Calculated properties

aqueous species Ni(C₃H₃NS)(H₂O)₅²⁺, octahedral, triplet, ligand bound by 1 ring N; ligand, in any protonation state: thiazole
functional: ωB97M-V/SMD//B3LYP-D4 with no outer waters
Wiberg bond order from Ni to the ligand's ring N: 0.23
lowest Wiberg bond order from Ni to water: 0.15
highest Wiberg bond order from Ni to water: 0.16